First-principles data

We ran harmonic transition-state theory on RPBE//rev-vdW-DF2 on *SiClI$_3$ → *SiClI$_2$ + *I on the Co/Si-terminated CoSi(100) facet and found that its log₁₀(k_−1/s⁻¹), reverse step, per site with θ = 1 for each reacting adsorbate, T = 300 °C is 5.6 and its log10 of the reaction probability per gas-surface collision at 300 °C is 0.0.

We ran harmonic transition-state theory on rev-vdW-DF2 on the reaction BC* → B* + C* on Si-terminated IrSi(011) (axes b < a < c) (remark: this method missed its lab check on barriers) and found that its log₁₀(k_−1/s⁻¹), reverse step, per site with θ = 1 for each reacting adsorbate, T = 300 °C is 8.0.

When the reaction SiFN(CH3)2* → SiN(CH3)2* + F* on Si-terminated tetragonal MoSi2(112) is calculated with harmonic transition-state theory on RPBE//rev-vdW-DF2, the log₁₀(k_−1/s⁻¹), reverse step, per site with θ = 1 for each reacting adsorbate, T = 300 °C is 5.3.

When the reaction HCOOH* → HCO* + OH* on Ru(0001) precovered with 1.3 PhEt per nm² (1.59 nm² cell, PhEt: ethylbenzene) is calculated with harmonic transition-state theory on optB88-vdW//rev-vdW-DF2 (remark: the same calculation in rev-vdW-DF2 missed its lab check on clean surfaces' barriers; an adsorbed state may be short-lived), the log₁₀(k_−1/s⁻¹), reverse step, per site with θ = 1 for each reacting adsorbate, T = 300 °C is 4.8.

When loss of one Cl from SiCl$_3$OC(CH$_3$)(CHC(CH$_3$)(O))* to form SiCl$_2$OC(CH$_3$)(CHC(CH$_3$)(O))* and Cl* on Si-terminated CoSi$_2$(111) is calculated with harmonic transition-state theory on rev-vdW-DF2 (remark: this method missed its lab check on barriers), the log₁₀(k_−1/s⁻¹), reverse step, per site with θ = 1 for each reacting adsorbate, T = 300 °C is -3.8 and the log10 of the reaction probability per gas-surface collision at 300 °C is -5.3.

We ran harmonic transition-state theory on RPBE//rev-vdW-DF2 on the step in which adsorbed Ir(CH$_2$CHCH$_2$)$_2$ and adsorbed H react to give adsorbed Ir(CH$_2$CHCH$_2$) and adsorbed CH$_3$CHCH$_2$ on Al/Ir-terminated IrAl(110) (remark: the path may not begin at the reactant's pose) and found that its log₁₀(k_−1/s⁻¹), reverse step, per site with θ = 1 for each reacting adsorbate, T = 300 °C is 2.9.

We ran harmonic transition-state theory on rev-vdW-DF2 on the conversion of Ti(CH$_3$)$_2$* + H* to Ti(CH$_3$)* + CH$_4$* on the Si termination of C49-TiSi$_2$(021) (cell axes a < c < b) (remark: this method missed its lab check on barriers; the barrier may be far too high, as the path may not begin at the reactant's lowest pose; the path may not begin at the reactant's pose) and found that its log₁₀(k_−1/s⁻¹), reverse step, per site with θ = 1 for each reacting adsorbate, T = 300 °C is 1.3.

When the surface reaction Al(N(CH$_3$)$_2$)2(ads) + CuI(ads) → Al(N(CH$_3$)$_2$)2I(ads) + Cu(ads) on θ-CuAl$_2$(001) with Al termination is calculated with harmonic transition-state theory on RPBE//rev-vdW-DF2 (remark: the surface itself rearranges), the log₁₀(k_−1/s⁻¹), reverse step, per site with θ = 1 for each reacting adsorbate, T = 300 °C is 8.2.

When Mo(NH$_2$)Br$_2$* rearrangement to Mo(HBr)(NH)Br* over Mo/N-terminated β-Mo$_2$N(001) is calculated with harmonic transition-state theory on optB88-vdW//rev-vdW-DF2 (remark: the same calculation in rev-vdW-DF2 missed its lab check on barriers; the program warned about an electronic state; only an estimate, as no saddle converged), the log10(k$_{rev}$/s⁻¹) at 300 °C is 9.6.

When the reaction Ni(tmeda)* + O* → Ni(CH3N(CH3)CH2CHN(CH3)CH3)* + OH* on Ni(111) (tmeda: tetramethylethylenediamine) is calculated with harmonic transition-state theory on rev-vdW-DF2 (remark: this method missed its lab check on barriers), the log₁₀(k_−1/s⁻¹), reverse step, per site with θ = 1 for each reacting adsorbate, T = 300 °C is 3.6.

We ran harmonic transition-state theory on RPBE//rev-vdW-DF2 on the reaction CHCCCHCHC* → CHCHCCCH* + C* on Ni/Si-terminated NiSi(111) (remark: the surface itself rearranges) and found that its log₁₀(k_−1/s⁻¹), reverse step, per site with θ = 1 for each reacting adsorbate, T = 300 °C is 1.6.

We ran harmonic transition-state theory on r2SCAN+rVV10//rev-vdW-DF2 on AlH$_3$I(a) → AlH$_2$I(a) + H(a) on the Cu(111) facet (remark: the same calculation in rev-vdW-DF2 missed its lab check on barriers; the path may not begin at the reactant's pose; the saddle is mainly another motion than the bond's breaking) and found that its log₁₀(k_−1/s⁻¹), reverse step, per site with θ = 1 for each reacting adsorbate, T = 300 °C is 10.3.

We ran harmonic transition-state theory on RPBE//rev-vdW-DF2 on the reaction AlH(N(CH3)2)* → Al(N(CH3)2)* + H* on Mo(110) and found that its log₁₀(k_−1/s⁻¹), reverse step, per site with θ = 1 for each reacting adsorbate, T = 300 °C is 10.7.

We ran harmonic transition-state theory on rev-vdW-DF2 on WHCl$_5$(a) → WCl$_5$(a) + H(a) on the W(110) facet (remark: this method missed its lab check on barriers; the saddle is mainly another motion than the bond's breaking) and found that its log₁₀(k_−1/s⁻¹), reverse step, per site with θ = 1 for each reacting adsorbate, T = 300 °C is 1.0.

When *AlFI → *AlF + *I on the Al/Co-terminated CoAl(110) facet is calculated with harmonic transition-state theory on r2SCAN+rVV10//rev-vdW-DF2 (remark: the same calculation in rev-vdW-DF2 missed its lab check on barriers; the slab's lower magnetic state isn't used), the log₁₀(k_−1/s⁻¹), reverse step, per site with θ = 1 for each reacting adsorbate, T = 300 °C is 9.2.

When the Langmuir–Hinshelwood step cyclo[CH(O)CHCHCHCHCH](a) + O(a) → cyclo[CCHCH(O)CHCHCH](a) + OH(a) over Rh(211) is calculated with harmonic transition-state theory on RPBE//rev-vdW-DF2, the log₁₀(k_−1/s⁻¹), reverse step, per site with θ = 1 for each reacting adsorbate, T = 300 °C is 6.4.